HSE06 run on beta-Si3N4 (space group P63/m), Ge on N's site, on the N site with 3 Si neighbours at a mean 1.73 Å, net spin 1 μB at charge +2 and 0 μB at charge +1 (remark: one charge is never the lowest (negative U); such values missed their lab check) finished: emission FWHM at 0 K for electron capture in charge state +2 = 0.62 eV
PBEsol + Boltzmann transport run on hcp Ti (remark: the lattice has imaginary phonons at 295 K in one or more functionals; the mean free path is too short for Boltzmann transport to be reliable) finished: electron-phonon resistivity at 295 K along [100] = 49.0 μΩ cm, ρc(295 K), phonon-limited = 47.0 μΩ cm, ρph,avg at 295 K (average over directions) = 48.3 μΩ cm
PBEsol ΔSCF on r²SCAN+rVV10 geometries run on bare NiAl(110), N atom (in N2; bonded to N) of reacted N2O (split into N2 (on Ni) and O (on Al and Ni)), coverage 1.08 per nm² (remark: its lab check passed, but had no case like this; other products may be lower) finished: N 1s BE (vs. EF, one-point calibration to experiment) = 399.27 eV
r²SCAN+rVV10//rev-vdW-DF2 run on the reaction SiH4* + F* → SiH3* + HF* on Si-terminated Mo3Si(110) (remark: the same calculation in rev-vdW-DF2 missed its lab check) finished: reaction barrier referenced to the separately adsorbed reactants = 1.83 eV
r²SCAN run on bixbyite In2O3 (space group Ia-3), interstitial Ar, in the lowest form on its migration path (remark: not checked against measurements) finished: algebraically smallest eigenvalue of Pij, the elastic dipole tensor, in the 0 charge state (positive if the crystal expands) = 11.1 eV, intermediate eigenvalue of the elastic dipole tensor in charge state 0 (positive for lattice expansion) = 28.2 eV, largest eigenvalue of the defect force-dipole tensor at charge 0 (positive when the defect expands the lattice) = 28.2 eV
RPBE//r²SCAN+rVV10 run on amorphous InGaZnO4 surface with an OH density of 6.9 nm⁻², reaction O-H* + O-AlMe(OiPr)* → (O)2Al(OiPr)* + CH4 (later ligand exchange; following O-H* + AlMe2(OiPr) → O-AlMe(OiPr)* + CH4; the grafted Al is bonded to two O of the surface), surface supercell of 1.16 nm² (remark: r2SCAN+rVV10 missed its lab check on barriers; one patch of a glass that a learned potential made) finished: activation energy Ea = 1.99 eV, reverse activation barrier with an intermediate as starting state = 1.69 eV
harmonic transition-state theory on optB88-vdW//rev-vdW-DF2 run on Cl–H bond scission in adsorbed HCl on Rh(111) with a Cl precoverage of 4.0 × 10^14 cm⁻², A = 1.01 nm² (remark: the same calculation in rev-vdW-DF2 missed its lab check on clean surfaces' barriers; an adsorbed state may be short-lived; the saddle is mainly another motion than the bond's breaking) finished: log10 of the rate constant of the forward reaction in s⁻¹ at 200 °C = 12.9, log10 of the rate constant of the forward reaction in s⁻¹ at 300 °C = 12.9, log10 of the rate constant of the forward reaction in s⁻¹ at 400 °C = 12.9
B2GP-PLYP-D3(BJ)//ωB97X-D3(BJ) run on the gas-phase dissociation TiCl(NH3) → Ti(NH3) + Cl (remark: not checked against measurements; a ground state's spin is unsure) finished: bond dissociation energy at 0 K = 4.76 eV
scalar-relativistic ωB97M-V run on two-atom system of uncharged Be and La in free space, CM-frame energies, classical scattering off the repulsive wall of the lowest electronic state found (remark: not checked against measurements) finished: σm at 100 eV = 2.73 Å², σm at 300 eV = 1.44 Å², σm at 1000 eV = 0.638 Å², σm at 3000 eV = 0.262 Å²
r²SCAN-D4//ωB97X-D3(BJ) run on the gas-phase dissociative ionization e⁻ + GaMe2(Me-amd) → GaMe(Me-amd) + CH3⁺ + 2 e⁻, Me-amd: N,N'-dimethylacetamidinato (remark: not checked against measurements) finished: thermodynamic threshold energy at 0 K = 13.19 eV
r²SCAN+rVV10 run on bare Cu(111) surface, reaction [C8H17S]* + HfCp(NMe2)3 → NMe2* + [C8H17S]Hf(C5H5)(NMe2)2 (HfCp(NMe2)3 = (cyclopentadienyl)tris(dimethylamido)hafnium) at a full inhibitor layer of 1-octanethiol (bound by OctSH → C8H17S* + ½ H2; 6.1 per nm²), supercell area of 1.48 nm² (remark: not checked against measurements; a surface atom is drawn up, over an unknown barrier; an inhibitor lifts off the surface, over an unknown barrier; from a constrained structure, not a true saddle) finished: transition-state energy relative to the separated reactants = 4.65 eV, energy barrier with respect to the adsorbed state = 5.13 eV
r²SCAN run on amorphous Ga-Zn mixed oxide with a molar Ga-to-Zn ratio of 1:1, Ga atom (with a share of the trapped electrons; neighbours O at 1.82, 1.87 and 1.99 Å; nearest metal Zn at 2.62 Å; 1.5 Å from the defect) at an O vacancy holding one H (charge -1; as H on metal; the missing O was bonded to 1 Ga and 3 Zn; nearest metals Ga at 1.5 Å, Zn at 1.7 Å, Zn at 1.8 Å, Zn at 2.0 Å and Ga at 3.3 Å) (remark: such values missed their lab check; a learned potential made the glass; metals trap two of the electrons, and in HSE06 such forms are almost never as stable as charge +1) finished: C_Q(⁷¹Ga) = 25.8 MHz, EFG asymmetry parameter η = 0.29
one-shot HSE06 on r²SCAN+rVV10 orbitals and geometries run on isolated TiO2(001) slab of 6 cation layers cleaved from bulk anatase (I41/amd), 2 by 2 cell, top and bottom faces each with 2 × (peroxidic O added) per 57 Å² cell (remark: not checked against measurements; one-shot gaps come out too wide in this compound; the k-mesh can miss a band edge) finished: mean of the top- and bottom-surface EAs = 4.42 eV, calculated Eg (counting any surface states) = 3.19 eV
ωB97M-V//ωB97X-D3(BJ) run on gaseous MoOS⁺, cation of: oxosulfidomolybdenum finished: 2S+1 (ground state) = 2
r²SCAN on HSE06 geometries run on zinc-blende Si0.5Ge0.5, Va_Ge center, an ordered alloy, charge -1, spin 1/2, about Cs symmetry, nucleus: Ge with 4 Si at 2.40 to 2.46 Å, 2.46 Å from the atom with the most spin (remark: a lower, rearranged state exists; the state is in doubt; the ground state is unsure) finished: atomic spin population (Voronoi partitioning) = 0.051 electrons
r²SCAN+rVV10 run on Sc-doped zinc-blende AlN (50% of cations replaced), no applied stress, one SQS realization with cell contents Al24Sc24N48 finished: mean Bader charge on Al atoms = 2.48 e, mean Bader charge on Sc atoms = 1.86 e, mean Bader charge on N atoms = -2.17 e
harmonic transition-state theory on RPBE//rev-vdW-DF2 run on elementary step Ta(C2H5)(CH3)3Cl(ads) + H(ads) → Ta(CH3)3Cl(ads) + C2H6(ads) on the Al-terminated (110) surface of Al3Ta (remark: a lower minimum lies just before the saddle; only an estimate, as no saddle converged) finished: log10(kf/s⁻¹) at 200 °C, per site at unit coverages = 9.1, log10(kf/s⁻¹) at 300 °C, per site at unit coverages = 9.9, log10(kf/s⁻¹) at 400 °C, per site at unit coverages = 10.5
DD-PBE0 on HSE06 geometries run on alpha-quartz SiO2, (Al_Si + F_O) complex, charge +1, spin 1/2, about C1 symmetry, nucleus: O with 2 Si at 1.60 to 1.62 Å, 5.03 Å from the atom with the most spin (remark: HSE06, which gave the structure, may spread the hole too far) finished: isotropic ¹⁷O hyperfine constant A_iso = -3.51 MHz, uniaxial hyperfine constant b of the oxygen-17 nucleus (A∥ = a + 2b) = -1.69 MHz, CQ(¹⁷O) = -5.41 MHz, atomic spin population (Voronoi partitioning) = 0.008 electrons
rev-vdW-DF2 on r²SCAN+rVV10 geometries run on W adatom on freestanding 1H-MoS2 (monolayer, ε = 2% biaxial tension) with one S vacancy on each side, nearest to each other (remark: not checked against measurements) finished: through-sheet diffusion barrier from where the atom lands = 2.09 eV
HSE06 on r²SCAN+rVV10 geometries run on α-PbO2-type TiO2 with 1 Mg and 1 W both substituting for Ti per 8 formula units, energetically preferred among sampled configurations, mechanically free, C2 structure (remark: not checked against measurements; the α-PbO2-type cell's phonons weren't tested) finished: calculated Eg = 3.91 eV
RPBE//rev-vdW-DF2 run on the reaction Rh(CH3CH(CH2)CH3)(PF3)2* + H* → Rh(PF3)2* + CH3CH(CH3)CH3* on Al/Rh-terminated RhAl(110) finished: reaction barrier referenced to the separately adsorbed reactants = 0.30 eV
ωB97M-V/SMD//B3LYP-D4 run on acid hydrolysis of the Si–O bond in the SiO2 cluster model Si(OSiH3)(OH)F-OSiH3 by aqueous H3O⁺, plus 3 explicit H2O, etchant conc. 1 M, proceeding associatively (remark: this method missed its lab check; probably too high, as the hydronium must stay beside the bond) finished: E_elec(PC) rel. to isolated reactants = -23.4 kJ mol⁻¹
r²SCAN-D4//ωB97X-D3(BJ) run on gas-phase dissociative ionization e⁻ + As2 → As⁺ + As + 2 e⁻, parent molecule: diarsenic (remark: an atom's spin-orbit lowering may be too small) finished: thermodynamic threshold energy at 0 K = 13.82 eV
HSE06 (relaxed in HSE06) run on V_O defect in amorphous In-Ga oxide, In/Ga = 1/1, 180-atom cell, configuration 7, Fermi energy at the conduction band edge, ½O2 reference (remark: a learned potential made the glass; not checked against measurements) finished: min. E_f over sites (charge state 0) = 2.28 eV